DFT results

| compound | symmetry | system | functional | remark | result |
|---|---|---|---|---|---|
| reaction Ru(cod)(CO)3* → Ru(CO)3* + cod* on Ru(0001) precovered with 7.5 O per nm² | - | 1.59 nm² cell, cod: 1,5-cyclooctadiene | optB88-vdW//rev-vdW-DF2 | the same calculation in rev-vdW-DF2 missed its lab check on clean surfaces' barriers; the barrier may be far too high, as the path may not begin at the reactant's lowest pose; only an estimate, as no saddle converged | transition-state level on the energy profile, with the gas-phase reactant as zero -1.08 eV; ΔΔE_TS (covered − clean, each vs. gas phase) 0.63 eV |
| Si | Fd-3m, No. 227 | Pb_Si at a 60-degree perfect dislocation, Burgers vector 1/2⟨110⟩, line along ⟨110⟩, glide plane (111), core structure: glide set, with a 5/7 ring and its core atoms paired along the line, one defect per 15.4 Å of line | r²SCAN | this method missed its lab check | binding energy to the dislocation (positive = attractive) at a Fermi level 0.21 eV above the VBM 1.02 eV; binding energy to the dislocation (positive = attractive) at a Fermi level 0.34 eV above the VBM 1.02 eV |
| Si diffusion along the symmetrical [1-10] tilt boundary (Σ = 3, (111) boundary plane) in face-centred cubic Al | - | - | RPBE | the same calculation in r2SCAN missed its lab check | energy of substitutional Si relative to the lowest-energy Si configuration there 0.00 eV; energy of the Si_Al–v_Al pair above the most favourable Si configuration there 0.53 eV; ΔE_int for Si (interstitial or interstitialcy, relative to the most stable Si state there) 1.78 eV |
| Pd2Al3 | P-3m1, No. 164 | freestanding 0.44-nm-diameter nanowire oriented along the [10-10] direction, 7-atom Al4Pd3 repeat unit | r²SCAN | this method missed its lab check on elements' work functions; partly reconstructed from the ideal cut; magnetic here, unlike the bulk, perhaps spuriously | WF 3.79 eV |
| diffusion of Cl along the coincidence interface between Rh(111) and N-terminated TiN(111) | - | surface cell ratio 16:13, misorientation 13.9°, ε1 = -0.4% and ε2 = -0.4% in TiN | r²SCAN | this method missed its lab check; an idealized interface | segregation energy from the energetically most favorable site in bulk rhodium (negative if exothermic) -1.53 eV |
| reaction Si2H6* → 2 SiH3* on Si-terminated CoSi2(111) precovered with 0.7 iPr-dad per nm² | - | 1.49 nm² cell, iPr-dad: 1,4-diisopropyl-1,4-diazabutadiene | optB88-vdW//rev-vdW-DF2 | the same calculation in rev-vdW-DF2 missed its lab check on clean surfaces' barriers | Ea from the adsorbed reactant 0.91 eV; Ea,rev (from separately adsorbed products) 2.29 eV; transition-state level on the energy profile, with the gas-phase reactant as zero 0.33 eV |
| gas-phase dissociation W(CO)5(CNMe)⁻ (in loosely held pieces) → W(CO)5⁻ + CNMe | - | CNMe: methyl isocyanide | ωB97M-V//ωB97X-D3(BJ) | not checked against measurements | fragmentation energy at 0 K 0.34 eV |
| the reaction iPr-dad* → CH3CH(CH2)NCHCHNCH(CH3)CH3* + H* on Al-terminated NiAl(100) | - | iPr-dad: 1,4-diisopropyl-1,4-diazabutadiene | RPBE//rev-vdW-DF2 | - | Ea from the adsorbed reactant 1.35 eV; transition-state level on the energy profile, with the gas-phase reactant as zero -0.73 eV |
| Si-Si cleavage reaction between F⁻(aq) and the Si(SiH3)F2-SiH3 cluster model of silicon | - | 6 additional explicit water molecules, 1 M etchant, associative mechanism | B3LYP-D4/C-PCM | this method missed its lab check | Gibbs energy change at 25 °C on going from the structure at the foot of the ωB97M-V barrier to the one at its top 82.6 kJ mol⁻¹ |
| Pb2ZrTiO6 | R3m, No. 160 | platinum-for-titanium substitution (Pt(Ti)) | r²SCAN | - | nearest-neighbor Pt-O distance (charge state +1) 1.95 Å; distance of the Pt atom from the lattice site, charge +1 0.12 Å; nearest-neighbor Pt-O distance (charge state 0) 2.00 Å; distance of the Pt atom from the lattice site, charge 0 0.12 Å; nearest-neighbor Pt-O distance (charge state -2) 2.00 Å; distance of the Pt atom from the lattice site, charge -2 0.75 Å |
| wet-etch step in which aqueous H2O2 breaks the Ge-O bond of the GeO2 cluster model GeF3-OGe(OH)3 while keeping its own O-O bond | - | 3 additional explicit water molecules, 1 M etchant, associative mechanism | B3LYP-D4/C-PCM | this method missed its lab check | Gibbs energy change at 25 °C on going from the structure at the foot of the ωB97M-V barrier to the one at its top 37.2 kJ mol⁻¹ |
| a-GaZnO (Ga:Zn = 1:1) | - | O atom (bonded to 1 Ga and 3 Zn; 2.87 Å from the defect) at an O vacancy holding one H (charge +1; as H on metal; the missing O was bonded to 2 Ga and 1 Zn; nearest metals Ga at 1.8 Å, Zn at 2.1 Å, Ga at 2.8 Å, Zn at 2.9 Å and Ga at 3.2 Å) | r²SCAN | not checked against measurements; a learned potential made the glass; without the cell's charged background, about 0.2 eV higher per unit of positive charge; with the core hole its sign may differ | initial-state O 1s core-level binding energy shift relative to the O average in the defect-free film -0.29 eV; O 1s binding energy shift in the initial-state approximation, relative to the same atom without the defect -0.01 eV |